| formula | symmetry | case | method | remark | result |
|---|---|---|---|---|---|
| Ca3ZnCd3 | Imm2 | - | r2SCAN | - | mean bond length at the Cd site for 2-fold coordination 2.835 Å |
| SnCdPb2Te4(110) slab | P4mm, tetragonal | 9.5 Å film | HSE06 | doubtful: it includes the strain energy of another functional's geometry | surface energy per unit area 0.18 J/m^2 |
| Al3NP2 | P-4m2 | Si substituting for P (site 3 of 3), 1 in 16 | r2SCAN | - | a 3.615 Å; c 15.23 Å; mean distance between the dopant and its 4 nearest neighbours 2.397 Å; volume change per atom 0.430 % |
| NpS2 | P4/nmm | (001) surface, 22.4 Å film | r2SCAN | - | net spin moment 1.26 μ_B/atom |
| Bi5SbSe3Te6 | Cm | sheet, 1 layer | r2SCAN+D3(BJ) | - | calculated energy gap 1.03 eV |
| CrInScF6 | C2, monoclinic | - | SevenNet-l3i5 (machine-learned potential) | - | lowest zone-centre optic mode frequency (negative when imaginary) 60.29 cm-1 |
| zircon-type VLuO4 | I41/amd, tetragonal | niobium at the lutetium position, 1 in 6 | vdW-DF | doubtful: it includes the strain energy of another functional's geometry | substitution energy 4.85 eV |
| PdHfSi | Pnma, orthorhombic | - | HSE06 | - | heat of formation -1.09 eV/atom |